Computed values

| Formula | Symmetry | experimental value | Method | Result |
|---|---|---|---|---|
| orthorhombic NbBr2Cl2 | Immm | - | hybrid DFT (HSE06) | computed lowest direct bandgap 2.04 eV; computed energy gap including spin-orbit interaction 2.01 eV |
| C9H23N3Si | P-1 | - | r²SCAN+rVV10 | computed lowest direct bandgap 4.50 eV |
| monoclinic Cs2K4Zn2O5 | C2/m | - | hybrid DFT (HSE06) | computed lowest direct bandgap 3.17 eV; computed energy gap including spin-orbit interaction 3.14 eV |
| orthorhombic Ag2O | Cmcm | Ag2O (Pn-3m): band gap = 1.2 eV, band gap = 1.2 eV (300 K) | hybrid DFT (HSE06) | computed lowest direct bandgap 1.99 eV; computed energy gap including spin-orbit interaction 0.84 eV |
| monoclinic Ca3PuHf2N6 | C2/m | - | hybrid DFT (HSE06) | computed lowest direct bandgap 1.44 eV |
| trigonal Hg3HfSe2Cl6 | P-3m1 | - | hybrid DFT (HSE06) | computed lowest direct bandgap 4.22 eV; computed energy gap including spin-orbit interaction 4.09 eV; computed smallest direct gap including spin–orbit coupling (SOC) 4.21 eV |
| triclinic C30H20Cd3N14S12 | P-1 | - | hybrid DFT (HSE06) | computed lowest direct bandgap 2.90 eV; computed energy gap including spin-orbit interaction 2.90 eV |
| monoclinic Ca(H2PO2)2 | C2/c | - | hybrid DFT (HSE06) | computed lowest direct bandgap 7.18 eV; computed energy gap including spin-orbit interaction 7.13 eV |
| trigonal KSnVCl6 | P312 | - | r²SCAN+U+rVV10 | computed lowest direct bandgap 0.61 eV; computed energy gap including spin-orbit interaction 0.57 eV |
| orthorhombic Rb3LiS2 | Ibam | - | hybrid DFT (HSE06) | computed lowest direct bandgap 3.09 eV; computed energy gap including spin-orbit interaction 3.00 eV |
| monoclinic Sr2Eu(BO3)2 | C2/m | - | hybrid DFT (HSE06) | computed lowest direct bandgap 1.33 eV |
| monoclinic NaCm2F9 | Cc | - | DFT (r2SCAN) | computed lowest direct bandgap 0.19 eV |